- anatase TiO₂ supercell of 8 formula units with 1 Nd substituting for Ti and 1 F for O, stress-free Cm phase, most stable arrangement tested, ideal anatase frame with a ≤ b: DFT (PBEsol) (remark: the same calculation in PBEsol on the r2SCAN+rVV10 structure missed its lab check) ε∞,aa 5.71, high-frequency dielectric constant along b 6.26, clamped-ion dielectric constant in the c direction 5.70
- rutile TiO2, (001) film at +1% biaxial strain, space group I212121, the ideal rutile cell's axes a ≤ b: PBEsol on r2SCAN+rVV10 geometries (remark: this method missed its lab check; its symmetry isn't settled) ε∞,aa 7.17, high-frequency dielectric constant along b 7.17, clamped-ion dielectric constant in the c direction 8.81
- (Sr, F) co-doped rutile TiO₂ with 1 Sr replacing Ti and 2 F replacing O in 16 formula units, most stable configuration found, cell and ions fully relaxed, P1 symmetry, ideal rutile axes (a ≤ b): DFT-LDA (remark: the same calculation in PBEsol on the r2SCAN+rVV10 structure missed its lab check; the rutile cell can't hold a distortion that may lower it) ε∞,aa 6.64, high-frequency dielectric constant along b 6.60, clamped-ion dielectric constant in the c direction 7.68
- 8-formula-unit anatase TiO₂ cell containing 2 Gd_Ti and 1 oxygen vacancy (V_O), most favorable arrangement found, P1 symmetry, no external stress, a ≤ b in the ideal anatase frame: DFT-LDA (remark: the same calculation in PBEsol on the r2SCAN+rVV10 structure missed its lab check; the anatase cell is probably only metastable; the anatase cell is partly reconstructed) ε∞,aa 5.77, high-frequency dielectric constant along b 5.68, clamped-ion dielectric constant in the c direction 5.72